DFT results

Crystal & Case & Method & Remark & Result \\
\hline
Si(100)-(2×1), with one OH and one H on each dimer, and every OH on the same side of the row & reaction O-H* + AlCl3 → O-AlCl2* + HCl (first ligand exchange), 1.18 nm² cell & transition-state theory on rev-vdW-DF2//r2SCAN+rVV10 & r2SCAN+rVV10 missed its lab check on barriers & base-10 logarithm of the forward reaction rate constant (s⁻¹) from the adsorbed complex at 100 °C 1.4; base-10 logarithm of the forward reaction rate constant (s⁻¹) from the adsorbed complex at 200 °C 3.8; base-10 logarithm of the forward reaction rate constant (s⁻¹) from the adsorbed complex at 300 °C 5.3; base-10 logarithm of the forward reaction rate constant (s⁻¹) from the adsorbed complex at 400 °C 6.4 \\
Si0.5Ge0.5(100)-(2×1), with one F on each dimer atom & etch step (*Ge)SiF3 + *Ge-F → *Ge + *Ge + SiF4(g) (SiF4 leaving, with a neighbour's F; once the site has reacted with 2 F2), at a site where one Si atom starts bonded to F at 1.56, F at 1.59, F at 1.59, Ge at 2.36 Å, 1.22 nm² cell & transition-state theory on rev-vdW-DF2//r2SCAN+rVV10 & r2SCAN+rVV10 missed its lab check on barriers; one random arrangement of the alloy & log10 of the rate coefficient for barrier crossing in s⁻¹ at 25 °C 4.3; log10 of the rate coefficient for barrier crossing in s⁻¹ at 250 °C 7.9; log10 of the rate coefficient for barrier crossing in s⁻¹ at 600 °C 9.9 \\
hydroxylated β-Ga₂O₃(010) surface (5.8 terminal OH nm⁻², 5.8 bridging OH nm⁻²) & reaction O-H* + SnMe4 → O-SnMe3* + CH4 (first ligand exchange), 1.37 nm² slab cell & transition-state theory on r2SCAN+rVV10 & this method missed its lab check on barriers & log10 of the surface reaction rate constant in s⁻¹, starting from the adsorbed state, at 100 °C -4.5; log10 of the surface reaction rate constant in s⁻¹, starting from the adsorbed state, at 200 °C -0.9; log10 of the surface reaction rate constant in s⁻¹, starting from the adsorbed state, at 300 °C 1.4; log10 of the surface reaction rate constant in s⁻¹, starting from the adsorbed state, at 400 °C 3.1 \\
β-Si₃N₄(0001), surface coverage 6.0 NH₂ nm⁻² and 6.0 NH nm⁻² & reaction N-Zr(C5H5)(NMe2)2* + NH3 → N-Zr(C5H5)(NH2)(NMe2)* + HNMe2 (co-reactant's ligand exchange; following N-H* + ZrCp(NMe2)3 → N-Zr(C5H5)(NMe2)2* + HNMe2; the grafted Zr is bonded to one NH of the surface), 1.50 nm² slab cell & transition-state theory on rev-vdW-DF2//r2SCAN+rVV10 & r2SCAN+rVV10 missed its lab check on barriers & log10 of the surface reaction rate constant in s⁻¹, starting from the adsorbed state, at 300 °C 8.2 \\
α-cristobalite SiO2(101) with 4.9 single silanols per nm² & reaction O-Hf(C5H5)(NMe2)(OH)* + H2O → O-Hf(C5H5)(OH)2* + HNMe2 (co-reactant's ligand exchange; following O-H* + HfCp(NMe2)3 → O-Hf(C5H5)(NMe2)2* + HNMe2 and then O-Hf(C5H5)(NMe2)2* + H2O → O-Hf(C5H5)(NMe2)(OH)* + HNMe2; the grafted Hf is bonded to one O of the surface), 1.63 nm² cell & transition-state theory on HSE06-D3(BJ)//r2SCAN+rVV10 & r2SCAN+rVV10 missed its lab check on barriers & log10 of the surface reaction rate constant in s⁻¹, starting from the adsorbed state, at 300 °C 8.7; log10 of the surface reaction rate constant in s⁻¹, starting from the adsorbed state, at 400 °C 9.0 \\
AlN(101̄0) surface passivated with one fluorine atom on every top-layer aluminum and one hydrogen atom on every top-layer nitrogen & etch step *AlF + *NH + HF(g) + H2O(g) → *AlF-F + *NH-H + H2O(g) (HF splitting its H-F bond over AlF and NH, with H2O as the proton's relay), periodic slab with a lateral area of 0.93 nm² & transition-state theory on HSE06-D3(BJ)//r2SCAN+rVV10 & not checked against measurements; the products lie above the transition state & log10 k (k in s⁻¹, reaction from the adsorbed state, 25 °C) -15.6; log10 k (k in s⁻¹, reaction from the adsorbed state, 250 °C) -4.2; log10 k (k in s⁻¹, reaction from the adsorbed state, 600 °C) 1.9 \\
(001)-(2×1) surface of Ge, clean away from the reaction site & reaction BH* → B* + H* (decomposition of an adsorbed fragment; the group's H moves to a surface Ge atom that is two bonds from its site) bridging the two atoms of one dimer (Ge and Ge), 2.56 nm² slab cell & transition-state theory on HSE06-D3(BJ)//r2SCAN+rVV10 & r2SCAN+rVV10 missed its lab check on barriers & log10 of the rate coefficient for crossing the barrier, in s⁻¹, at 300 °C -2.8; log10 of the rate coefficient for crossing the barrier, in s⁻¹, at 400 °C -0.4; log10 of the rate coefficient for crossing the barrier, in s⁻¹, at 500 °C 1.4 \\
W(110) with 3.5×10¹⁴ Cl/cm² on its terrace & etch step *WCl3 + *Cl → WCl4(g) (the W is an adatom, and takes Cl from the terrace), lateral cell area of 1.13 nm² & transition-state theory on r2SCAN+rVV10 & not checked against measurements; a higher saddle may lie on the way; the products lie above the transition state & log10 of the rate coefficient for barrier crossing in s⁻¹ at 25 °C 1.9; log10 of the rate coefficient for barrier crossing in s⁻¹ at 250 °C 6.7; log10 of the rate coefficient for barrier crossing in s⁻¹ at 600 °C 9.2 \\
Cu(111) with 1.1×10¹⁴ F/cm² on its terrace & etch step *CuF + *F → CuF2(g) (the Cu is an adatom, and takes F from the terrace), lateral cell area of 0.88 nm² & transition-state theory on rev-vdW-DF2//r2SCAN+rVV10 & not checked against measurements; a higher saddle may lie on the way; the products lie above the transition state & log10 of the rate coefficient for barrier crossing in s⁻¹ at 25 °C 9.2; log10 of the rate coefficient for barrier crossing in s⁻¹ at 250 °C 10.8; log10 of the rate coefficient for barrier crossing in s⁻¹ at 600 °C 11.6 \\
H-covered 4H-SiC(000-1) & reaction SiH2(g) + H* → SiH3* (insertion in a surface bond) at a surface C atom, 0.98 nm² cell & transition-state theory on r2SCAN+rVV10 & not checked against measurements & log10 of the surface reaction rate constant in s⁻¹, starting from the adsorbed state, at 1100 °C 10.4; log10 of the surface reaction rate constant in s⁻¹, starting from the adsorbed state, at 1350 °C 10.7 \\
hydroxylated rutile SnO₂(110) at terminal and bridging OH coverages of 4.7 and 4.7 per nm² & reaction OH* + CF3COOH → O2CCF3* + H2O (surface group's replacement), 1.29 nm² slab cell & transition-state theory on rev-vdW-DF2//r2SCAN+rVV10 & not checked against measurements; sensitive to the slab's thickness & log10 of the surface reaction rate constant in s⁻¹, starting from the adsorbed state, at 300 °C 4.0; log10 of the surface reaction rate constant in s⁻¹, starting from the adsorbed state, at 400 °C 5.2 \\
clean Ir(111) & reaction F* + H* → HF (ligand's removal by adsorbed hydrogen; following HF → F* + H*), 1.02 nm² slab cell & transition-state theory on RPBE//r2SCAN+rVV10 & not checked against measurements & log10 k_IS→TS (k in s⁻¹, IS = start of the path) at 100 °C 6.4; log10 k_IS→TS (k in s⁻¹, IS = start of the path) at 200 °C 7.8; log10 k_IS→TS (k in s⁻¹, IS = start of the path) at 300 °C 8.7; log10 k_IS→TS (k in s⁻¹, IS = start of the path) at 400 °C 9.3 \\
Re(0001) with 1.0×10¹⁴ F/cm² on its terrace & etch step *ReO3 + *F → ReO3F(g) (the Re is an adatom, and takes F from the terrace), lateral cell area of 1.05 nm² & transition-state theory on rev-vdW-DF2//r2SCAN+rVV10 & not checked against measurements; the products lie above the transition state & log10 of the rate coefficient for barrier crossing in s⁻¹ at 25 °C -0.7; log10 of the rate coefficient for barrier crossing in s⁻¹ at 250 °C 5.2; log10 of the rate coefficient for barrier crossing in s⁻¹ at 600 °C 8.3 \\
α-Al₂O₃(0001), hydroxylated, 15.3 bridging OH groups/nm² & reaction O-H* + O-GaMe2* → (O)2GaMe* + CH4 (later ligand exchange; following O-H* + GaMe3 → O-GaMe2* + CH4; the grafted Ga is bonded to one O and one OH of the surface), 1.37 nm² slab cell & transition-state theory on ωB97M-V//r2SCAN+rVV10 & r2SCAN+rVV10 missed its lab check on barriers & log10 of the rate coefficient for crossing the barrier, in s⁻¹, at 100 °C -5.0; log10 of the rate coefficient for crossing the barrier, in s⁻¹, at 200 °C -1.1; log10 of the rate coefficient for crossing the barrier, in s⁻¹, at 300 °C 1.4; log10 of the rate coefficient for crossing the barrier, in s⁻¹, at 400 °C 3.2 \\
H-terminated Si₀.₇₅Ge₀.₂₅(001)-(2×1) at the in-plane lattice parameter of Si (−1.0% strain) & reaction SiCl2(g) + H* → SiHCl2* (insertion in a surface bond) at a surface Si atom, 2.36 nm² slab cell & transition-state theory on ωB97M-V//r2SCAN+rVV10 & not checked against measurements; one random arrangement of the alloy & log10 of the surface reaction rate constant in s⁻¹, starting from the adsorbed state, at 800 °C 8.3; log10 of the surface reaction rate constant in s⁻¹, starting from the adsorbed state, at 1000 °C 9.0 \\
Nb(110) with 0.8×10¹⁴ F/cm² on its terrace & etch step *NbF + *F → NbF2(g) (the Nb is an adatom, and takes F from the terrace), lateral cell area of 1.23 nm² & transition-state theory on rev-vdW-DF2//r2SCAN+rVV10 & not checked against measurements; a higher saddle may lie on the way; the products lie above the transition state & log10 of the rate coefficient for barrier crossing in s⁻¹ at 25 °C 6.2; log10 of the rate coefficient for barrier crossing in s⁻¹ at 250 °C 9.0; log10 of the rate coefficient for barrier crossing in s⁻¹ at 600 °C 10.5 \\
clean cation-polar (A) InP(111)-2×2 surface & reaction Zn(C2H5)2(g) → ZnC2H5* + C2H5* (dissociative adsorption; ZnC2H5 goes to the P atom and C2H5 to the In atom) at two bonded surface atoms (bare In and bare P), 1.80 nm² slab cell & transition-state theory on HSE06-D3(BJ)//r2SCAN+rVV10 & r2SCAN+rVV10 missed its lab check on barriers & log10 of the surface reaction rate constant in s⁻¹, starting from the adsorbed state, at 400 °C 11.4; log10 of the surface reaction rate constant in s⁻¹, starting from the adsorbed state, at 550 °C 11.6; log10 of the surface reaction rate constant in s⁻¹, starting from the adsorbed state, at 700 °C 11.7 \\
(0001) LaF₃ & ligand transfer F* + BCl3 → Cl* + BFCl2, which hands Cl to a top La atom (originally bonded to 9 F), lateral cell area of 1.33 nm² & transition-state theory on HSE06-D3(BJ)//r2SCAN+rVV10 & r2SCAN+rVV10 missed its lab check on barriers; the products lie above the transition state & log10 of the surface reaction rate constant in s⁻¹ at 150 °C, from the adsorbed state 7.6; log10 of the surface reaction rate constant in s⁻¹ at 250 °C, from the adsorbed state 8.6; log10 of the surface reaction rate constant in s⁻¹ at 350 °C, from the adsorbed state 9.2 \\